formula & system & functional & remark & result \\
\hline
dissociation step *Al(CH$_3$)Cl → *AlCl + *CH$_3$ on the (111) facet of Mo & - & rev-vdW-DF2 & this method missed its lab check & E$_a$ from the adsorbed reactant 0.44 eV \\
reaction SiHF$_3$(a) → SiHF$_2$(a) + F(a) on δ-Ni$_2$Si(100), Ni termination, b < a < c axis convention & - & RPBE//rev-vdW-DF2 & it probably has a faster way to split & E$_a$ from the adsorbed reactant 0.86 eV; E$_{TS}$ relative to the gas-phase reactant 0.43 eV \\
dissociation step MoO(HCl)N(ad) → MoON(ad) + HCl(ad) on β-Mo$_2$N(001) with mixed Mo/N termination & - & r²SCAN+rVV10//rev-vdW-DF2 & the same calculation in rev-vdW-DF2 missed its lab check & E$_a$ from the adsorbed reactant 0.56 eV \\
dissociation of SiN(C(CH$_3$)(NCH$_3$))(CH$_3$)* into Me-amd* and Si* on the Ru(0001) surface & Me-amd: N,N'-dimethylacetamidinate & rev-vdW-DF2 & this method missed its lab check & E$_a$ from the adsorbed reactant 0.33 eV \\